Computed values

At the DFT-r2SCAN level, Ga3AgPd4Ca2 (space group P-4m2) shows a worst-axis resistivity scaling figure of merit ρ0 × λ of 16.3 ×10⁻¹⁶ Ω m².
At the DFT-r2SCAN level, Sc2GeO5 (space group C2/c) shows an elastic stiffness C11 of 243 GPa, an elastic stiffness C12 of 106 GPa, an elastic stiffness C13 of 109 GPa, an elastic stiffness C22 of 217 GPa, an elastic stiffness C23 of 60.2 GPa and an elastic stiffness C33 of 179 GPa.